Computed values

* LuLiSTe(11-20) slab (P3m1), 12.2 Å slab: DFT (LDA) ionization potential 5.3 eV
* Zn6Mg6Ca (P6/mmm): DFT-HSE06 DOS within ~0.4 eV of E_F 0.268 states/eV per atom
* Sb6TeO12 (R-3): rev-vdW-DF2 ΔE_f -1.4 eV per atom
* HgCdAgBSe4 (I-4): optB88-vdW atomic volume 25 Å^3/atom
* Al3ZnNi4 (P4/mmm), lead incorporated on the aluminum sublattice (site 1 of 2), 1/12 substitution: DFT (LDA) DOS within ~0.4 eV of E_F 0.450 states/eV per atom
* Ni3Sn4 (R-3m), neutral Ni vacancy (next to 2 Ni and 6 Sn), 28-atom cell: DFT-PBEsol DOS within ~0.4 eV of E_F 0.417 states/eV per atom
* Hf5S8Se2 (P3m1): r2SCAN+D3(BJ) lattice parameter a 3.653 angstrom, c-axis length 29.74 angstrom
* Pb7S5Se2 (R-3m), neutral missing sulfur atom (site 3 of 3), 42-atom supercell, referenced to the pure elements: DFT-HSE06 (remark: doubtful: it includes the strain energy of another functional's geometry) E_f 2.3 eV
* RhPt2Cu8 (C2/m), (001) surface, 11.1 Å film: DFT-HSE06 (remark: doubtful: it includes the strain energy of another functional's geometry) E_surf 1.7 J/m²
* Mo3TiC2N2 (P3m1), neutral hydrogen interstitial, supercell of 32 atoms: DFT-r2SCAN greatest distance moved by any host atom 0.089 angstrom
* Nb3MoRu2, (010) film, about 13 Å thick ({110} on the underlying cubic axes), with Ir for the outermost Ru: DFT (LDA) DOS within ~0.2 eV of E_F 0.670 states/eV per atom
* Cd3AgPS6 (Cc), neutral interstitial cadmium, supercell of 44 atoms: r2SCAN0 theoretical largest gap near E_F 2.588 eV, theoretical HOMO-LUMO energy gap ΔE_HL 2.588 eV
* AuCuSn2 (P-3m1), (10-10) surface, 3.7 Å film: DFT-PBEsol E_surf 0.7 J/m²
* Sn2Se3(010) slab (Pnma), 4.0 Å slab: DFT-r2SCAN avg. NN distance r_NN 2.567 angstrom, slab thickness d between the centres of the outermost atoms 3.207 angstrom, closest atom–atom distance 2.505 angstrom
* InKP (C2/m), neutral missing phosphorus atom, supercell of 36 atoms: DFT-HSE06 theoretical largest gap near E_F 0.599 eV, theoretical HOMO-LUMO energy gap ΔE_HL 0.000 eV
* Ru2Cr(10-10) slab (P63/mmc), 7.1 Å slab: DFT-PBEsol net magnetization 0.2 Bohr magnetons per atom
* SnSi6Ge7 (Cm), bismuth incorporated on the germanium sublattice (site 7 of 7), 1/21 substitution: DFT-PBEsol (remark: doubtful) ΔE_sub 1.4 eV
* Al4Cu5Co (C2/m): EAM (force field) (remark: without LO-TO splitting) ω_max(Γ) 309 cm-1
* Sn2Si7C (R3m), (11-20) surface, 5.8 Å film: DFT (LDA) E_surf 1.3 J/m²
* BaInSb (Pnma): DFT-PBEsol ΔE_f -0.7 eV per atom
* Au3PdLa2Ge4 (P4mm), silver incorporated on the gold sublattice (5-fold site), 1/12 substitution: r2SCAN+SOC DOS within ~0.4 eV of E_F 0.369 states/eV per atom
* Al5Co2 (P63/mmc), rhenium incorporated on the cobalt sublattice (12-fold site), 1/8 substitution: DFT-r2SCAN lattice parameter a 7.640 angstrom, c-axis length 7.624 angstrom, avg. dopant–NN distance (12 neighbors) 2.651 angstrom, relative change in volume per atom 2.250 %
* AlZn4Sc5(101) slab (P4/mmm), 13.0 Å slab: DFT-r2SCAN avg. NN distance r_NN 2.836 angstrom, slab thickness d between the centres of the outermost atoms 12.26 angstrom, closest atom–atom distance 2.756 angstrom
* CoRuHfSc(110) slab (P4mm), 4.5 Å slab: DFT-PBEsol avg. NN distance r_NN 2.499 angstrom, slab thickness d between the centres of the outermost atoms 2.287 angstrom, closest atom–atom distance 2.447 angstrom